Simulation summary

According to r2SCAN+rVV10, Mg adatom at a close-packed Al(100) step has a closest Al contact distance at the base of the step of 2.85 Å and a magnitude of the Hirshfeld spin moment at the step's foot of 0.00 Bohr magnetons.